VNb2TiN4 (space group Pmm2) / HSE06 hybrid DFT / theoretical E_gap 0.0 eV